Within LAK, the neutral silver vacancy (V_Ag) in Ca₂Pd₃Ag in R-3m (24-atom supercell, elemental reference states) (remark: doubtful: it includes the strain energy of another functional's geometry) is found to have a formation energy of 0.67 eV. Within MS-PBEl, neutral scandium on the indium site (Sc_In) (site 1 of 2) in ScIn₂CrS₆ in R3 (40-atom supercell, elemental reference states) (remark: doubtful: it includes the strain energy of another functional's geometry) is found to have a formation energy of -3.60 eV. The neutral antimony vacancy (V_Sb) (site 2 of 2) in In₇P₂As₂Sb₃ in I-4m2 (28-atom supercell, elemental reference states) was studied in PET-OMat-S (machine-learned potential), where its formation energy equals 1.77 eV. The neutral nitrogen vacancy (V_N) (site 2 of 6) in AlB₂N₃ in Pm (48-atom supercell, elemental reference states) was studied in PBEsol, where its formation energy equals 5.32 eV. Within LDA, neutral copper on the palladium site (Cu_Pd) in Pd₄Cu₅ in Immm (in the copper-rich limit, using a cell of 27 atoms) (remark: doubtful: it includes the strain energy of another functional's geometry) is found to have a formation energy of 0.04 eV. Neutral zinc on the tantalum site (Zn_Ta) in Ta₂MoZn in P4/mmm (32-atom supercell, elemental reference states) was studied in PBEsol, where its formation energy equals 1.00 eV. A neutral Si-on-Ge antisite (next to 1 Si and 3 Sn) in Sn4SiGe3 in Pm (32-atom cell, from the pure elements) was studied in LDA (remark: doubtful: it includes the strain energy of another functional's geometry), where its formation energy equals 0.16 eV. The neutral cobalt vacancy (V_Co) (site 2 of 3) in FeCo₃B₄ in Pm (32-atom supercell, elemental reference states) was studied in PBEsol, where its formation energy equals 1.84 eV. The neutral silicon vacancy (V_Si) (site 3 of 4) in Ge₂Si₅C in Amm2 (32-atom supercell, elemental reference states) was studied in PBEsol, where its formation energy equals 1.09 eV. A neutral N vacancy (site 6 of 6) in ScAl2N3 in P3m1 (48-atom cell, from the pure elements) was studied in optB86b-vdW (remark: doubtful: it includes the strain energy of another functional's geometry), where its formation energy equals 5.76 eV. A neutral F vacancy in a sheet of ZrF4 (40-atom cell, Zr-rich) was studied in PET-OMat-S (machine-learned potential), where its formation energy equals 0.11 eV. The neutral oxygen vacancy (V_O) in Ca₆Sn₂O in Fm-3m (36-atom supercell, elemental reference states) was studied in LDA (remark: doubtful: it includes the strain energy of another functional's geometry), where its formation energy equals 7.04 eV.